Computed values

Calculations on Mg4CBr4 (I4/mmm) with r²SCAN yield a theoretical smallest direct gap of 1.479 eV.

With revPBE, we obtain for MgSn3O4 (Amm2) a theoretical smallest direct gap of 2.108 eV.